Computed values

DFT-r2SCAN run on monoclinic HfMg4N4 in #15 finished: ρ = 4.96 g/cm^3, signed distance to the hull of all other phases (positive above) = 127 meV per atom, cohesive energy Ec = 4.73 eV atom⁻¹